First-principles data

* wurtzite gallium nitride (P6_3mc), lithium-for-gallium substitution complexed with an interstitial hydrogen atom, charge +1, spin 1, about Cs symmetry, nucleus: Ga with 4 N at 1.93 to 1.95 Å, 1.95 Å from the atom with the most spin, mean of 2 alike, the higher in isotropic coupling's size of 2 such: HSE06 CQ(⁶⁹Ga) 14.6 MHz, EFG asymmetry (Vxx − Vyy)/Vzz 0.09, spin density integrated over the atom's Voronoi cell -0.006 electrons, integrated s spin density inside the atomic PAW sphere -0.006 electrons, integrated p spin density inside the atomic PAW sphere -0.010 electrons, Nd↑ − Nd↓ in the atom's PAW sphere 0.010 electrons
* β-gallium oxide, aluminum-for-gallium substitution complexed with a calcium-for-gallium substitution, charge +1, spin 1, on the Ga site with 6 O at a mean 2.00 Å and the Ga site with 6 O at a mean 2.00 Å, about C1 symmetry, nucleus: Ga with 4 O at 1.80 to 1.92 Å, 3.86 Å from the atom with the most spin: r²SCAN on HSE06 geometries CQ(⁶⁹Ga) 33.4 MHz, spin density integrated over the atom's Voronoi cell -0.006 electrons
* alpha-alumina (R-3c), carbon-for-aluminum substitution complexed with a gallium-for-aluminum substitution, charge +3, spin 1, about C1 symmetry, nucleus: Ga with 5 O at 1.84 to 2.11 Å, part of the defect, 3.36 Å from the atom with the most spin: PBEsol on HSE06 geometries CQ(⁶⁹Ga) 26.6 MHz, spin density integrated over the atom's Voronoi cell 0.001 electrons